monoclinic La₂ReO₆ in P2₁/c by r2SCAN -> mass density 6.89 g/cm^3, decomposition energy (negative if stable) 69 meV/atom, cohesive energy of the solid 6.50 eV atom⁻¹
ZrTa3N2 in P4mm, no spin by r2SCAN -> mass density 13.32 g/cm^3, cohesive energy of the solid 7.52 eV atom⁻¹, density of states at the Fermi level 0.561 per eV per atom
trigonal Pd₄SbTe₇ in P3m1 by vdW-DF-cx -> mass density 8.28 g/cm^3, decomposition energy (negative if stable) 11 meV/atom, density of states at the Fermi level 0.34 per eV per atom
trigonal MnTcI₃Br₃ in P3 by r2SCAN+U -> mass density 4.56 g/cm^3
hexagonal ThAgTl in P6₃mc by PBE -> mass density 11.54 g/cm^3, cohesive energy of the solid 3.77 eV atom⁻¹, density of states at the Fermi level 0.45 per eV per atom
monoclinic CoAlO₂(OH)₂ in P2₁/m by r2SCAN+rVV10 -> mass density 4.42 g/cm^3, decomposition energy (negative if stable) 22 meV/atom, cohesive energy of the solid 5.00 eV atom⁻¹
triclinic CaSn₂F₆ in P1̄ by r2SCAN+rVV10 -> mass density 4.52 g/cm^3, decomposition energy (negative if stable) -8 meV/atom, cohesive energy of the solid 4.67 eV atom⁻¹
cubic GdOsGa₃ in Pm3̄m by r2SCAN -> mass density 10.49 g/cm^3, decomposition energy (negative if stable) 11 meV/atom, cohesive energy of the solid 4.65 eV atom⁻¹, density of states at the Fermi level 0.40 per eV per atom